crystal, space group, case, measured, method, result
rhombohedral Co₄GeSi₃, R3, +1.5% biaxial strain in the (0001) plane, -, DFT (PBE), average volume per atom 11.5 A^3/atom
monoclinic IrNi₃GeSi₃, Pm, -, -, PET-OMat-S (machine-learned potential), average volume per atom 13.2 A^3/atom
cubic CuCd, Pm3̄m, -, -, r2SCAN+rVV10, density of states within about 0.2 eV of the Fermi energy 0.245 states/eV per atom
monoclinic ZrWMo₂N₄, P2/m, at 1.5 GPa, -, r2SCAN meta-GGA, average volume per atom 10.5 A^3/atom
cubic CoAl₃, Pm3̄m, +1.2% uniaxial strain along [111], -, DFT (PBEsol), lowest q = 0 optical phonon frequency ν_opt (minus sign if imaginary) 131.6 cm⁻¹
rhombohedral Cu₅Ge₂, R3̄m, -2.4% biaxial strain in the (0001) plane, -, PET-MAD-S 1.6 (machine-learned potential), "energy relative to the unstrained structure 12.78 meV/atom; average in-plane normal stress (+ tensile, − compressive) -6.584 GPa"
Mg2ZrTiO6, I4/m, -, -, DFT (PBE), effective mass of electrons 0.35 m0
ReO3-type WO₃, -, -0.8% biaxial strain in the (110) plane, unstrained WO3 (P21/c): density 7.13 g/cm³, DFT-LDA, mass per unit volume 7.292 g/cm3; mean nearest-neighbour distance 1.874 Å; shortest W nearest-neighbour distance 1.867 Å; strain along the (110) plane normal 0.644 %